Computed values

Task: estimate the SG4 result for Mg6BiSbN (space group F-43m) (+2% biaxial strain in the (001) plane).
Answer: atomic volume 19.9 Å³ per atom

Task: estimate the DFT-LDA result for tetragonal Pd5AuCd2 (space group I4/mmm) (remark: doubtful: it includes the strain energy of another functional's geometry).
Answer: ΔHf -0.23 eV/atom

Task: estimate the DFT (PBEsol) result for Cd6S2Se3Te (space group Pm) (+1.6% uniaxial strain along [001], other dimensions held) (remark: doubtful: the gap is so narrow that the bands may be inverted).
Answer: reciprocal of the direction-averaged inverse hole effective mass 0.147 m₀

Task: estimate the PET-OMAD-S (machine-learned potential) result for orthorhombic PbHg3S2Se2 (space group Pmm2) (Aem2 order).
Answer: atomic volume 29.1 Å³ per atom

Q: What does revPBE0 give for monoclinic Cu2ZnSiS4 (space group Pc) (-1.5% uniaxial strain along [100])?
A: The calculated bandgap is 3.92 eV.
As measured, unstrained Cu2ZnSiS4 (wurtz-stannite, Pmn21) has a band gap of 2.99 eV (indirect, E perpendicular to c, extrapolated to 0 K).

Task: estimate the DFT-LDA result for tetragonal W3S2 (space group I4/mmm).
Answer: atomic volume 16.0 Å³ per atom

Q: What does HSE06 hybrid DFT give for Ti2Nb3Ru5 (space group P4/mmm) (at 10 GPa)?
A: The calculated bandgap is 0.00 eV.

Q: What does HSE06 hybrid DFT give for trigonal MgMn3Se2Te2 (space group P3m1) (on the lattice of MgZn3Se2Te2)?
A: The magnetic moment is 1.87 μB per atom.